crystal  symmetry  case  functional  remark  result  measured
ordered Sc₀.₅Al₀.₅BN₂  No. 111  -  DFT-PBE  -  electron effective mass 0.55 electron masses  -
GaN  -  -1.5% (0001) biaxial strain  r2SCAN+D3(BJ)-ATM  -  static dielectric constant 9.5  unstrained GaN (P63mc): static permittivity = 8.9 (300 K)
4H-SZn  -  -  vdW-DF-C09  -  formation energy -0.91 eV per atom  SZn (phase not stated): formation enthalpy = -205.98 kJ/mol (298.15 K)
Co₅Ge₂Zn₃  No. 63  -  DFT-PBE  -  formation energy -0.04 eV per atom  -
ordered Hf₀.₅Zr₀.₅S₂  No. 12  -1% (100) biaxial strain  PBE+D3(BJ)  -  lattice constant a 13.07 Å; lattice constant b 3.581 Å; lattice constant c 6.200 Å; density 5.171 g/cm³; mean distance to the nearest neighbour 2.532 Å; shortest distance from Hf to its first shell of neighbours 2.527 Å  -
WC-type CrC  P-6m2  -  MACE-MPA-0 (machine-learned potential)  -  bulk modulus 291 GPa  -
GeO₃Ti  No. 148  (0001) in-plane biaxial strain of -3%, no out-of-plane cell relaxation  vdW-DF2  -  theoretical smallest direct gap 2.055 eV  -
DyY  No. 221  -  DFT (LDA)  not the ground state  density of states within about 0.2 eV of the Fermi level 6.168 states/eV per atom; mean Fermi velocity 0.799 10⁵ m/s; spin polarisation near the Fermi level -61.60 %; largest spin moment on one atom 4.622 μB; energy relative to the P-6m2 structure 110.1 meV/atom  -
AgBr₂Rb  No. 164  -  SevenNet-l3i5 (machine-learned potential)  -  volume 32.8 Å³ per atom  -
Ga₄N₃P  No. 38  -  DFT-PBEsol  -  volume 13.4 Å³ per atom  -
Pb3HfTi2O9  P-3m1  -  mBJ  -  electron effective mass 0.93 electron masses  -
NiAl7  I4/mmm  +2.4% biaxial strain in the (001) plane  DFT-PBE  -  theoretical band gap 0.00 eV  -
β-N₄Si₃  No. 176  P63 starting geometry  DFT (LDA)  -  theoretical band gap 4.08 eV  N4Si3 (amorphous): band gap = 5.0 eV (approximate value)
AsGa₃Sb₂  No. 44  -  PBE+D3  -  volume 27.5 Å³ per atom  -
In5AlP6  P3m1  -  PET-MAD-S 1.6 (machine-learned potential)  -  lowest optical phonon at the zone centre (negative if imaginary) 35.33 cm⁻¹  -
Co₂Ge₄PdPt  No. 6  -  PET-OMat-S (machine-learned potential)  -  volume 15.1 Å³ per atom  -